Calculated properties

Q: What does DFT (PBEsol) give for orthorhombic indium copper vanadium sulfide (In2CuVS4) (Amm2, no. 38)?
A: The ρ is 4.486 g/cm^3, the average nearest-neighbor distance is 2.346 Å, the lattice constant a is 3.949 Å, the lattice parameter b is 7.312 Å, the lattice parameter c is 12.11 Å and the mean distance between the vanadium site and the 4 closest atoms is 2.234 Å.